Simulation summary

Calculations on Zn2In3 in #164 with HSE06 yield a volume of 23.4 Å³ per atom.